{"formula": "diamond cubic Si", "case": "complex formed by an O interstitial and substitutional Pt, charge -1, Cs symmetry", "xc": "RPBE at r2SCAN's lattice", "average O–Si bond length (2 bonds of the defect O, 64-site supercell, single k-point) [Å]": 1.642}